## Sc15RuN16 in Im-3m
WC results
remark: doubtful: the smearing may have much effect on the result
largest local magnetic moment (spin contribution): 0.001 Bohr magnetons